Calculated properties

Nb(110)/TiAl-terminated Ti3AlN(001) / r2SCAN+rVV10 / separation work: 3.41 J m⁻² / work of adhesion (capped at twice the metal surface energy): 3.41 J m⁻² / contact angle θ: 67.8 degrees / separation between the metal and substrate slabs: 2.35 angstrom
P6/mmm HfB2(11-20) on Cmc2_1 Bi2GeO5(100) / r2SCAN+rVV10 (remark: this method failed a lab check: work of separation) / ideal work of separation (W_sep): 3.17 J m⁻²